Crystal & Space group & Method & Remark & Magnetic moment [μ_B/atom] \\
\hline
vanadium monoselenide (VSe) & P6$_3$/mmc, No. 194 & TPSS & not the ground state & 1.06 \\